Computed values

With r2SCAN+rVV10, we obtain for the band of the free N-H stretch of weakly hydrogen-bonded NH2 bonded to Hf and Si (one mode per cell) at the reacting site after the step N-H* + HfCl4 → N-HfCl3* + HCl on alpha-cristobalite SiO<sub>2</sub> (101) surface carrying 4.9 × 10¹⁴ NH<sub>2</sub>/cm² (computational cell 1.6 nm² in area) (remark: such values missed their lab check in r2SCAN+rVV10; one of several forms of this termination; the product may have lower forms) a harmonic wavenumber of 3520 cm-1 and a harmonic wavenumber with D in place of H of 2584 cm-1.